Simulation summary

The band of the O-H stretch of OH bonded to Hf and Sn (one mode per cell) at the reacting site after the step Sn-O-H* + HfCl4 → Sn-O-HfCl3* + HCl (earlier: SnCl4 binds at O-H and loses Cl as HCl, then H2O replaces the grafted group's Cl with OH, releasing HCl (three times)) on Q³ α-cristobalite SiO2(101) surface (4.9 SiOH nm⁻²) (slab model with a cell area of 1.6 nm²) was studied in r²SCAN+rVV10 (remark: the product may have lower forms), where its mean length of the stretching bonds equals 0.964 Å and its Cartesian force constant between the bond's two atoms (along the bond) equals 49.2 eV/Å².
The band of the symmetric N-C stretch of CH3 bonded to N (one mode per cell) at the reacting site after the step O-H* + SiMe2(NMe2)2 → O-SiMe2(NMe2)* + HNMe2 on hydroxylated (-111) surface of monoclinic HfO2 with 2.3 terminal OH/nm² and 2.3 bridging OH/nm² (slab model with a cell area of 1.3 nm²) was studied in r²SCAN+rVV10 (remark: the product may have lower forms), where its mean length of the stretching bonds equals 1.487 Å and its Cartesian force constant between the bond's two atoms (along the bond) equals 16.4 eV/Å².
Within rev-vdW-DF2, the band of the symmetric N-H stretch of weakly hydrogen-bonded NH2 bonded to Si (3 modes per cell) at the reacting site before the step N-H* + Mo(NtBu)2(NMe2)2 → N-Mo(NtBu)2(NMe2)* + HNMe2 on β-Si3N4(0001) covered with NH2 (6.0 nm⁻²) and NH (6.0 nm⁻²) (slab model with a cell area of 1.5 nm²) is found to have a mean length of the stretching bonds of 1.021 Å.
The band of the Ga-O stretch of O bonded to Ga and Si (mixed with the Si-O stretch of O bonded to Ga and Si; one mode per cell) at the reacting site before the step O-H* + O-SiH3* → (O)2SiH2* + H2 (earlier: SiH3(NiPr2) binds at O-H and loses NiPr2 as HNiPr2) on a-InGaZnO4 with 6.9 surface OH sites per nm² (slab model with a cell area of 1.2 nm²) was studied in DFT (PBEsol) (remark: one small patch, and a learned potential made the glass), where its mean length of the stretching bonds equals 1.796 Å.